crystal; symmetry; system; method; maximum atom-resolved spin moment [Bohr magnetons]
Na2CuF4; P21/c, monoclinic; (010)-oriented surface, 9.2 Å thick; r²SCAN; 0.758